At the HSE level, the Ru 3d5/2 core level of B20 ruthenium monosilicide shows a BE relative to the VBM of 278.30 eV.